crystal & space group & method & theoretical bandgap energy [eV] \\
\hline
Bi$_2$BrIS$_2$ & Pmm2, orthorhombic & HSE06+D3 & 2.02 \\
AlIn$_3$Sb$_4$ & Pm, monoclinic & LDA & 0.00 \\